Calculated properties

| compound | symmetry | case | functional | remark | result |
|---|---|---|---|---|---|
| orthorhombic Ti2WMoSi4 (titanium tungsten molybdenum silicide) | Pmm2, no. 25 | +3% biaxial strain in the (001) plane, other dimensions held | PBEsol | - | average DOS within approximately ±0.2 eV of the Fermi level 0.442 states/eV per atom; E_strain 34.39 meV per atom; average in-plane stress (tensile positive) 12.00 GPa |
| CsCl-type GdCd | Pm-3m, no. 221 | - | LDA | - | average DOS within approximately ±0.2 eV of the Fermi level 1.418 states/eV per atom; mean Fermi speed 2.402 10⁵ m/s; spin polarisation near the Fermi level 1.65 %; largest local spin magnetic moment μ_spin 7.054 Bohr magnetons |
| cubic ordered Hf0.5Zr0.5Mo2 | F-43m, no. 216 | at 10 GPa | r2SCAN+D3(BJ)-ATM+SOC | - | average DOS within approximately ±0.2 eV of the Fermi level 0.493 states/eV per atom |
| Laves phase CsBi2 | Fd-3m | - | rSCAN | doubtful | average DOS within approximately ±0.2 eV of the Fermi level 0.693 states/eV per atom |
| SiSe2 | P42/mnm | - | PBEsol | - | average DOS within approximately ±0.2 eV of the Fermi level 0.220 states/eV per atom |
| LaB6 | Pm-3m | +3% biaxial strain in the (001) plane, other dimensions held | MS2 | - | average DOS within approximately ±0.2 eV of the Fermi level 0.134 states/eV per atom |
| alpha-tungsten silicide | - | -1.5% biaxial strain in the (001) plane, other dimensions held | LDA | - | average DOS within approximately ±0.2 eV of the Fermi level 0.088 states/eV per atom |
| CoSi2 | P-3m1 | on the lattice of CoGe2 | WC | - | average DOS within approximately ±0.2 eV of the Fermi level 0.702 states/eV per atom; largest local spin magnetic moment μ_spin 0.000 Bohr magnetons |